Computed values

r2SCAN meta-GGA run on TiNb2Zn (P4/mmm) finished: E_f = -0.1 eV atom⁻¹
r2SCAN meta-GGA run on La5FeAu2 (Pbam) finished: volume = 29 Å3/atom
r2SCAN meta-GGA run on tetragonal La₄Sn₂Sb (I-42d, #122) finished: bulk modulus B0 = 51 GPa
r2SCAN meta-GGA run on tetragonal YSc₂GaC (P4/mmm, #123) finished: electric field gradient (EFG) Vzz at gallium nuclei = 2.88 ×10²¹ V/m², gallium electric field gradient (EFG) asymmetry parameter = 0.00, magnitude of the Ga quadrupole coupling constant = 11.9 MHz, highest-frequency Ga NQR line = 5.96 MHz, electric field gradient (EFG) Vzz at carbon nuclei = 0.11 ×10²¹ V/m², carbon electric field gradient (EFG) asymmetry parameter = 0.00